{"formula": "Ta2WN3", "sg": "P3", "case": "-4.5% biaxial strain in the (0001) plane, other dimensions held", "xc": "r²SCAN+rVV10", "electronic DOS in a window of about ±0.4 eV centered on the Fermi energy [states/eV per atom]": 0.358}
{"formula": "tetragonal BaO9Sb7", "sg": "P4/mmm", "xc": "r²SCAN", "electronic DOS in a window of about ±0.4 eV centered on the Fermi energy [states/eV per atom]": 0.139}
{"formula": "trigonal BiP2Y3", "sg": "P-3m1", "xc": "PBEsol", "electronic DOS in a window of about ±0.4 eV centered on the Fermi energy [states/eV per atom]": 0.294}
{"formula": "triclinic CoMnNi8Pd2", "sg": "P-1", "case": "+2.4% biaxial strain in the (001) plane, other dimensions held", "xc": "r²SCAN", "remark": "doubtful: the cells may be in different spin or electronic states, so their differences needn't come from the stated change", "electronic DOS in a window of about ±0.4 eV centered on the Fermi energy [states/eV per atom]": 0.880, "spin polarisation near the Fermi level [%]": -65.98}
{"formula": "tetragonal Cr2PPtW", "sg": "P4/mmm", "xc": "SCAN", "electronic DOS in a window of about ±0.4 eV centered on the Fermi energy [states/eV per atom]": 0.909, "max. atomic spin moment ms [μB]": 2.901}
{"formula": "monoclinic Ag4Cu2OSSn2Te6", "sg": "Cm", "xc": "r²SCAN", "electronic DOS in a window of about ±0.4 eV centered on the Fermi energy [states/eV per atom]": 0.400}
{"formula": "tetragonal Al8Fe4La", "sg": "I4/mmm", "case": "-1.5% biaxial strain in the (001) plane", "xc": "PBEsol", "electronic DOS in a window of about ±0.4 eV centered on the Fermi energy [states/eV per atom]": 0.631, "spin polarisation near the Fermi level [%]": -29.97, "max. atomic spin moment ms [μB]": 1.420, "magneto-crystalline anisotropy energy per atom (positive values indicate an easy axis) [meV/atom]": -0.091, "volumetric magnetocrystalline anisotropy Kmc (positive for easy axis, negative for easy plane) [MJ/m³]": -1.011, "local orbital moment on the most magnetic species [μB]": 0.048}
{"formula": "FeCo2Ni9", "sg": "P4/mmm", "case": "at 2 GPa", "xc": "PBEsol", "electronic DOS in a window of about ±0.4 eV centered on the Fermi energy [states/eV per atom]": 1.241, "spin polarisation near the Fermi level [%]": -68.92, "max. atomic spin moment ms [μB]": 2.747, "magneto-crystalline anisotropy energy per atom (positive values indicate an easy axis) [meV/atom]": -0.023, "volumetric magnetocrystalline anisotropy Kmc (positive for easy axis, negative for easy plane) [MJ/m³]": -0.356, "local orbital moment on the most magnetic species [μB]": 0.051}
{"formula": "tetragonal HfMn3Ta2", "sg": "I4/mmm", "case": "I4/mmm order with 67% unlike pairs", "xc": "MS-PBEl", "electronic DOS in a window of about ±0.4 eV centered on the Fermi energy [states/eV per atom]": 0.638, "max. atomic spin moment ms [μB]": 0.000}
{"formula": "orthorhombic AlGaIn2Sc8", "sg": "Imm2", "case": "+3% biaxial strain in the (100) plane", "xc": "r²SCAN", "electronic DOS in a window of about ±0.4 eV centered on the Fermi energy [states/eV per atom]": 1.080, "total energy per atom referenced to zero strain [meV/atom]": 14.72, "average in-plane stress (σxx + σyy)/2 (tensile > 0) [GPa]": 3.256}
{"formula": "orthorhombic PtSiTa", "sg": "Pnma", "xc": "r²SCAN", "electronic DOS in a window of about ±0.4 eV centered on the Fermi energy [states/eV per atom]": 0.484, "isotropic shear modulus μ (Hill approximation) [GPa]": 81.55, "modulus of elasticity (Hill average) [GPa]": 219.8, "ν_VRH": 0.348, "longitudinal wave speed cL in a polycrystal [km s⁻¹]": 4.857, "aggregate shear-wave velocity VS [km s⁻¹]": 2.347}
{"formula": "InZr3C2", "sg": "P63/mmc", "xc": "r²SCAN", "electronic DOS in a window of about ±0.4 eV centered on the Fermi energy [states/eV per atom]": 0.258}